{"compound": "CuInP2S6-type monolayer of CuBiP2S6 in its polar form", "system": "upward-polarized state, vertical D/ε0 field applied, sign positive up, ionic positions fixed", "method": "HSE06 on r2SCAN+rVV10 geometries", "remark": "not checked against measurements", "α⊥/(ε_0A) (electronic polarizability normalized by area A, slope of potential step vs. field) [Å]": 5.18}